First-principles data

Within r2SCAN meta-GGA, an O atom (bonded to 4 In; 3.36 Å from the defect) at an O vacancy (charge 0; the missing O was bonded to 4 In; nearest metals In at 2.0 Å, In at 2.1 Å, In at 2.3 Å, In at 2.8 Å and In at 3.4 Å) in amorphous In2O3 (remark: not checked against measurements; a learned potential made the glass; the structure isn't a minimum in HSE06; it may ionize in a larger cell; with the core hole its sign may differ) is found to have an initial-state O 1s binding energy relative to the average for oxygen in the defect-free film of 0.01 eV and an O 1s binding energy shift without final-state effects, relative to the same atom in the absence of the defect of -0.12 eV. An O atom (bonded to 1 In, 1 Ga and 2 Zn; 3.35 Å from the defect) at an O vacancy (charge 0; the missing O was bonded to 1 In, 1 Ga and 1 Zn; nearest metals Ga at 1.6 Å, Zn at 1.6 Å, In at 1.9 Å, Ga at 3.5 Å and Ga at 3.6 Å) in a-InGaZnO4 cooled at a rate of 3 × 10¹² K/s was studied in r2SCAN meta-GGA (remark: not checked against measurements; a learned potential made the glass; with the core hole its sign may differ), where its initial-state O 1s binding energy relative to the average for oxygen in the defect-free film equals -0.26 eV and its O 1s binding energy shift without final-state effects, relative to the same atom in the absence of the defect equals 0.01 eV. Within r2SCAN meta-GGA, an O atom (bonded to 4 In; 2.38 Å from the defect) at an O vacancy holding one H (charge -1; as H on metal; the missing O was bonded to 3 In and 1 Zn; nearest metals In at 2.0 Å, In at 2.0 Å, Zn at 2.3 Å, In at 2.7 Å and Zn at 3.2 Å) in amorphous multicomponent oxide with In, Ga and Zn cations in a mole ratio of 4:2:3 (remark: not checked against measurements; a learned potential made the glass; it may ionize in a larger cell; metals trap two of the electrons, and in HSE06 such forms are almost never as stable as charge +1; without the cell's charged background, about 0.2 eV higher per unit of positive charge; with the core hole its sign may differ) is found to have an initial-state O 1s binding energy relative to the average for oxygen in the defect-free film of -0.20 eV and an O 1s binding energy shift without final-state effects, relative to the same atom in the absence of the defect of -0.03 eV. Within r2SCAN meta-GGA, an O atom (bonded to 1 In and 3 Zn; 3.14 Å from the defect) at an O vacancy (charge 0; the missing O was bonded to 4 Zn; nearest metals Zn at 1.6 Å, Zn at 1.7 Å, Zn at 1.8 Å, Zn at 2.4 Å and Zn at 3.4 Å) in In-Zn-O in the amorphous phase (In:Zn at. ratio 1:2) (remark: not checked against measurements; a learned potential made the glass; with the core hole its sign may differ) is found to have an initial-state O 1s binding energy relative to the average for oxygen in the defect-free film of 0.14 eV and an O 1s binding energy shift without final-state effects, relative to the same atom in the absence of the defect of -0.12 eV. Within r2SCAN meta-GGA, an O atom (bonded to 2 Ga and 2 Zn; 2.99 Å from the defect) at an O vacancy holding one H (charge -1; as H on metal; the missing O was bonded to 2 Ga and 1 Zn; nearest metals Ga at 1.9 Å, Zn at 2.1 Å, Ga at 2.6 Å, Zn at 3.0 Å and Zn at 3.1 Å) in Ga-Zn-O in the amorphous phase (Ga:Zn at. ratio 1:1) (remark: not checked against measurements; a learned potential made the glass; metals trap two of the electrons; without the cell's charged background, about 0.2 eV higher per unit of positive charge; with the core hole its sign may differ) is found to have an initial-state O 1s binding energy relative to the average for oxygen in the defect-free film of 0.94 eV and an O 1s binding energy shift without final-state effects, relative to the same atom in the absence of the defect of -0.12 eV. Within r2SCAN meta-GGA, an O atom (bonded to 4 Zn; 3.94 Å from the defect) at an O vacancy holding one H (charge +1; as H on metal; the missing O was bonded to 1 Ga and 3 Zn; nearest metals Ga at 1.8 Å, Zn at 2.3 Å, Zn at 2.4 Å, Zn at 2.5 Å and Zn at 3.6 Å) in Ga-Zn-O in the amorphous phase (Ga:Zn at. ratio 1:2) (remark: not checked against measurements; a learned potential made the glass; without the cell's charged background, about 0.2 eV higher per unit of positive charge; with the core hole its sign may differ) is found to have an initial-state O 1s binding energy relative to the average for oxygen in the defect-free film of -0.45 eV and an O 1s binding energy shift without final-state effects, relative to the same atom in the absence of the defect of -0.30 eV. Within r2SCAN meta-GGA, an O atom (bonded to 2 In and 2 Zn; to 2 In and 3 Zn without the defect; 2.90 Å from the defect) at an O vacancy (charge 0; the missing O was bonded to 1 In and 2 Zn; nearest metals In at 1.3 Å, Zn at 1.7 Å, Zn at 2.7 Å, Zn at 2.8 Å and Zn at 3.2 Å) in amorphous In-Ga-Zn oxide (In:Ga:Zn = 5:1:6) (remark: not checked against measurements; a learned potential made the glass; includes a lasting rearrangement of the glass; with the core hole its sign may differ) is found to have an initial-state O 1s binding energy relative to the average for oxygen in the defect-free film of -0.03 eV and an O 1s binding energy shift without final-state effects, relative to the same atom in the absence of the defect of -0.10 eV. An O atom (bonded to 2 Ga and 1 Zn; 1.84 Å from the defect) at interstitial H (charge -1; as a hydroxyl; nearest metals Zn at 2.3 Å, Ga at 2.5 Å, In at 2.7 Å, In at 3.0 Å and Ga at 3.1 Å) in amorphous multicomponent oxide with In, Ga and Zn cations in a mole ratio of 2:3:1 was studied in r2SCAN meta-GGA (remark: not checked against measurements; a learned potential made the glass; it may ionize in a larger cell; metals trap two of the electrons, and in HSE06 such forms are almost never as stable as charge +1; includes a lasting rearrangement of the glass; without the cell's charged background, about 0.2 eV higher per unit of positive charge; with the core hole its sign may differ), where its initial-state O 1s binding energy relative to the average for oxygen in the defect-free film equals 0.16 eV and its O 1s binding energy shift without final-state effects, relative to the same atom in the absence of the defect equals -0.02 eV. An O atom (bonded to 1 Ga and 2 Zn; 2.80 Å from the defect) at an O vacancy holding two H (charge 0; as two H on metals; the missing O was bonded to 4 Zn; nearest metals Zn at 1.8 Å, Zn at 2.1 Å, Zn at 2.4 Å, Zn at 2.8 Å and Ga at 3.4 Å) in amorphous multicomponent oxide with In, Ga and Zn cations in a mole ratio of 1:3:6 was studied in r2SCAN meta-GGA (remark: not checked against measurements; a learned potential made the glass; with the core hole its sign may differ), where its initial-state O 1s binding energy relative to the average for oxygen in the defect-free film equals 0.10 eV and its O 1s binding energy shift without final-state effects, relative to the same atom in the absence of the defect equals 0.20 eV. An O atom (bonded to 2 In and 1 Ga; 3.21 Å from the defect) at an O vacancy with one H 3.9 Å away (charge -1; as H on metal; the missing O was bonded to 2 Ga and 1 Zn; the metals nearest to the vacant site are Ga at 1.3 Å, Ga at 2.1 Å, In at 2.1 Å, Ga at 3.3 Å and Ga at 3.4 Å) in amorphous multicomponent oxide with In, Ga and Zn cations in a mole ratio of 1:2:1 was studied in r2SCAN meta-GGA (remark: not checked against measurements; a learned potential made the glass; metals trap two of the electrons, and in HSE06 such forms are almost never as stable as charge +1; without the cell's charged background, about 0.2 eV higher per unit of positive charge; with the core hole its sign may differ), where its initial-state O 1s binding energy relative to the average for oxygen in the defect-free film equals -0.41 eV and its O 1s binding energy shift without final-state effects, relative to the same atom in the absence of the defect equals -0.03 eV. Within r2SCAN meta-GGA, an O atom (bonded to 2 In and 1 Ga; 3.93 Å from the defect) at interstitial H (charge -1; as a hydroxyl; nearest metals Zn at 2.3 Å, In at 2.5 Å, Zn at 2.5 Å, In at 2.7 Å and In at 3.0 Å) in amorphous multicomponent oxide with In, Ga and Zn cations in a mole ratio of 3:1:1 (remark: not checked against measurements; a learned potential made the glass; metals trap two of the electrons, and in HSE06 such forms are almost never as stable as charge +1; without the cell's charged background, about 0.2 eV higher per unit of positive charge; with the core hole its sign may differ) is found to have an initial-state O 1s binding energy relative to the average for oxygen in the defect-free film of -0.32 eV and an O 1s binding energy shift without final-state effects, relative to the same atom in the absence of the defect of 0.02 eV. An O atom (bonded to 3 In and 1 Ga; 3.94 Å from the defect) at interstitial H (charge +1; as a hydroxyl; nearest metals Ga at 2.3 Å, In at 2.7 Å, Ga at 3.1 Å, In at 3.3 Å and Ga at 3.3 Å) in amorphous In-Ga oxide (In:Ga = 1:2) was studied in r2SCAN meta-GGA (remark: not checked against measurements; a learned potential made the glass; without the cell's charged background, about 0.2 eV higher per unit of positive charge; with the core hole its sign may differ), where its initial-state O 1s binding energy relative to the average for oxygen in the defect-free film equals 0.34 eV and its O 1s binding energy shift without final-state effects, relative to the same atom in the absence of the defect equals 0.34 eV.